DFT results

formula; symmetry; system; functional; separation between the iron atom and each of its 2 nearest oxygen atoms [Å]; longitudinal force constant ΦL(Fe–O) for the 2 O atoms nearest to Fe [eV/Å²]; interatomic distance r(Fe–O) to the 3rd through 4th closest O atoms [Å]; k_stretch(Fe–O) for the 3rd–4th nearest O [eV/Å²]; Fe–O distance (5th to 6th nearest O atoms) [Å]; k_stretch(Fe–O) for the 5th–6th nearest O [eV/Å²]
bixbyite indium oxide; Ia3̄; Fe_In defect, S₆-symmetric In site, charge +1, 4 unpaired electrons; GGA-PBEsol; 1.89; 4.6; 1.92; 3.8; 2.17; -0.4